First-principles data

lithium calcium antimonide LiCaSb [Pnma]; r2SCAN with the gap of HSE06, with independent particles; film's extinction coefficient k at 365 nm 2.41; film's refractive index n at 365 nm 3.69
magnesium gold antimonide MgAuSb [I-4c2], (110) facet; r2SCAN+rVV10; surface energy 0.69 J/m2
K₂NaSbSeS₃ [Pnma]; r²SCAN; electronic permittivity by r2SCAN 4.00
Cu(BF₄)F [P2₁/c]; r2SCAN+U+rVV10; magnetic moment 0.00 μB/atom